First-principles data

## GeMn₆ (P2₁/m)
DFT (r2SCAN) results
bulk modulus K: 79 GPa

## HfO₁₂P₃V (R-3), (01-12)-oriented surface
DFT (r2SCAN) results
ionization energy: 8.63 eV

## ordered ZnSn₀.₅Si₀.₅N₂ (Pc)
DFT (r2SCAN) results
density: 5.87 g/cm^3
energy relative to competing phases: 12 meV per atom
cohesive energy Ec: 4.25 eV per atom

## B₃O₆Sb (P2₁2₁2₁)
r2SCAN+rVV10 results
heat of formation: -2.25 eV per atom